DFT results

GFN1-xTB (tight binding) predicts that cooperite (platinum(II) sulfide) (under biaxial strain of +1.5% in the (100) plane) has a lowest optical phonon frequency at Γ (imaginary shown as negative) of 74.28 1/cm. PBE+D3(BJ) gives 1T-titanium ditelluride (under biaxial strain of +1% in the (0001) plane) a lowest optical phonon frequency at Γ (imaginary shown as negative) of 101.7 1/cm. DFT (LDA) predicts that rock-salt titanium nitride [Fm-3m, cubic] (+0.75% strain applied along the [110] axis) has a lowest optical phonon frequency at Γ (imaginary shown as negative) of 544.4 1/cm. DFT (LDA) predicts that HgCdSeTe [Pmm2] has a lowest optical phonon frequency at Γ (imaginary shown as negative) of 22.94 1/cm. DFT (PBE) predicts that Na2PdI6 [I4/mmm, tetragonal] has a lowest optical phonon frequency at Γ (imaginary shown as negative) of -74.33 1/cm. PET-OMat-S (machine-learned potential) predicts that GeSi3C3Sn [P3m1, trigonal] has a lowest optical phonon frequency at Γ (imaginary shown as negative) of 88.42 1/cm. SevenNet-0+D3(BJ) (machine-learned potential) gives InAlPAs [P3m1, trigonal] (under biaxial strain of -0.5% in the (0001) plane) a lowest optical phonon frequency at Γ (imaginary shown as negative) of 64.04 1/cm. PBE+D3 predicts that In2GaAl2Sb5 [R3m, rhombohedral] has a lowest optical phonon frequency at Γ (imaginary shown as negative) of 27.58 1/cm. DFT (r2SCAN) gives cubic perovskite sodium antimonate a lowest optical phonon frequency at Γ (imaginary shown as negative) of 98.65 1/cm. DFT (r2SCAN) gives NbMo [Cmmm, orthorhombic] a lowest optical phonon frequency at Γ (imaginary shown as negative) of 198.1 1/cm. DFT (PBEsol) gives HgZnS2 [P63mc, hexagonal] (+0.8% strain applied along the [11-20] axis) a lowest optical phonon frequency at Γ (imaginary shown as negative) of 24.71 1/cm. EAM (force field) gives CoAg [P4/nmm, tetragonal] a lowest optical phonon frequency at Γ (imaginary shown as negative) of 94.33 1/cm.